DFT results

Formula  Space group  Theory  Bulk modulus [GPa]
MnAl  P-1  DFT (r2SCAN)  95
intermetallic Ti$_{2}$Ir$_{3}$Zn  C2/m  DFT (PBEsol)  249